DFT results

At the PBEsol+DMFT level, La4Ni5PtMn2Si8 [I-42m] shows a largest persistent d-electron local moment in the paramagnet of 2.831 μB and a max. instantaneous d moment of 3.174 μB.